r2SCAN+rVV10 predicts that Bi2MgTe4 (R-3m) has an electron occupation of the 6s subshell per bismuth atom of 2.0, an occupied Bi 6s band center relative to the valence band maximum of -10.84 eV, an electron occupation of the 6p subshell per bismuth atom of 2.6, an electron occupation of the 5s subshell per tellurium atom of 1.9, an occupied Te 5s band center relative to the valence band maximum of -10.73 eV and an electron occupation of the 5p subshell per tellurium atom of 4.6.

r2SCAN+rVV10 predicts that C6H8N2NiO4S (Cmcm) has a nitrogen electric field gradient (Vzz) of -5.51 ×10²¹ V/m², an EFG asymmetry parameter η at the N site of 0.44, a magnitude of the N quadrupole coupling constant of 2.72 MHz, a position of the highest-frequency peak in the nitrogen NQR spectrum of 2.34 MHz, a nickel electric field gradient (Vzz) of 1.62 ×10²¹ V/m² and an EFG asymmetry parameter η at the Ni site of 0.57.

r2SCAN gives Ca8 Pd1 Pt5 (I-4) a N(EF) including spin-orbit coupling of 0.35 per eV per atom.

r2SCAN+rVV10 gives Ba1 In2 Sb4 Sr2 (C2/m) a density of electronic states at εF of 0.084 per eV per atom.

r2SCAN+rVV10 predicts that C12H16Cl2CuN4O8 (P-1) has an electron occupation of the 2p subshell per carbon atom of 2.8, an occupied C 2p band center relative to the valence band maximum of -5.40 eV, an electron occupation of the 2p subshell per oxygen atom of 4.7, an occupied O 2p band center relative to the valence band maximum of -4.10 eV, an electron occupation of the 3p subshell per chlorine atom of 1.4 and an occupied Cl 3p band center relative to the valence band maximum of -8.62 eV.

r2SCAN gives Ru4 Sc5 Sn1 (P4/mmm) a density of electronic states at εF of 0.44 per eV per atom.

r2SCAN predicts that Bi1 C1 Hf3 (Cmcm) has an ωp of 3.18 eV, an RMS Fermi velocity of 4.17 ×10⁵ m/s, a product of electrical resistivity ρ and carrier mean free path λ of 21.5 ×10⁻¹⁶ Ω m², a minimum plasma frequency of 2.63 eV, a ħω_p (max) of 3.70 eV and a ρ × λ (best axis) of 16.1 ×10⁻¹⁶ Ω m².

r2SCAN predicts that Al3 Cu1 La2 Pt4 (P-4m2) has an interband contribution to ε2 at 0.5 eV of 83, an interband contribution to ε2 at 0.75 eV of 49, an interband contribution to ε2 at 1 eV of 30, an interband contribution to ε2 at 1.25 eV of 24, an interband contribution to ε2 at 1.5 eV of 21 and an interband contribution to ε2 at 2 eV of 14.